An O atom (of a hydroxyl; neighbours Zn at 1.97 Å (which has 4 O), Zn at 2.04 Å (4 O), Zn at 2.12 Å (5 O); H at 0.987 Å; 0.99 Å from the defect) at interstitial H (charge +1; as a hydroxyl; nearest metals Zn at 2.4 Å, Zn at 2.4 Å, Zn at 2.5 Å, Zn at 2.5 Å and Zn at 2.7 Å) in amorphous gallium-zinc oxide (1:5 Ga:Zn) was studied in LAK on r2SCAN geometries (remark: such values missed their lab check; a learned potential made the glass), where its quadrupole coupling C_Q of ¹⁷O equals -5.49 MHz and its field-gradient asymmetry η equals 0.20.